First-principles data

| Compound | Symmetry | Case | Theory | Remark | Result |
|---|---|---|---|---|---|
| Ra2ZrO4 (radium zirconium oxide) | I4/mmm | (001) surface plane, 13.8 Å thin film | HSE06 hybrid DFT | - | electron affinity 0.7 eV |
| SnSi11 (tin silicide) | C222 | Li_i⁰ center, silicon-rich, 48 atoms/cell | LAK | doubtful: it includes the strain energy of another functional's geometry | defect formation energy 0.6 eV |
| HfNb2Sb (hafnium niobium antimonide) | Cmcm | (001) surface plane, 5.3 Å thin film | HISS | doubtful: it includes the strain energy of another functional's geometry | surface energy 2.1 J/m2 |
| La5RuSe4 (lanthanum ruthenium selenide) | I4/m | (110) surface plane, 13.4 Å thin film | HSE06 hybrid DFT | - | calculated band gap 0.0 eV |
| intermetallic MgFeRhPt | F-43m | Zn_Rh center, 1 in every 8 substituted | DFT (PBEsol) | - | density of states within about 0.4 eV of the Fermi level 0.870 states/eV per atom; spin polarisation near the Fermi level -67.85 %; net spin moment of the cell 31.2 μB; largest spin moment on one atom 3.218 μB |
| Sc2NiAl4Ge2 (scandium nickel aluminum germanide) | I4/mmm | (101) surface plane, 7.8 Å thin film | r2SCAN meta-GGA | doubtful | density of states within about 0.2 eV of the Fermi level 0.407 states/eV per atom |
| intermetallic GdCu2In | - | (110) slab, approx. thickness 9 Å, Hf instead of the outermost Gd | r2SCAN meta-GGA | - | net moment 0.9 μB/atom |
| CaLaPd4Ge2 (calcium lanthanum palladium germanide) | P-6m2 | (11-20) surface plane, 10.9 Å thin film | r2SCAN meta-GGA | - | mean distance to the nearest neighbour 2.638 Å; distance between the film's outermost nuclei 8.702 Å; shortest distance between two atoms 2.488 Å |
| In2AlAs3 (indium aluminum arsenide) | Imm2 | (010) surface plane, 12.6 Å thin film | HSE06@PBE | - | electron affinity 3.8 eV |
| CaHI | - | Sr substituting for Ca in a sheet, 25% Sr | SCAN | - | electron affinity 2.5 eV |
| HfZr2TiN4 (hafnium zirconium titanium nitride) | P-6m2 | - | DFT (PBEsol) | - | bulk modulus 270 GPa |
| InGaPSb(11-20) | P3m1 | 6.3 Å thin film | PBEsol+D3(BJ) | - | electron affinity 4.7 eV |
| antimony oxysulfide | Cmc21 | - | HSE06 hybrid DFT | - | calculated band gap 1.0 eV |
| Sb4SeTe5 | R3m | Sn_Sb center (site 2 of 4), 1 in every 16 substituted | optB88-vdW | doubtful: it includes the strain energy of another functional's geometry | substitution energy -0.3 eV |
| intermetallic SrAu2Al2(100) | I4/mmm | 6.5 Å thin film | r2SCAN+SOC | - | surface energy 1.1 J/m2 |
| monoclinic indium tantalate | - | Pt_Ta center, 1 in every 4 substituted | HSEsol | - | calculated widest gap near the Fermi level 2.395 eV; calculated gap between filled and empty levels 1.284 eV; net spin moment of the cell 1 μB; largest spin moment on one atom 0.352 μB |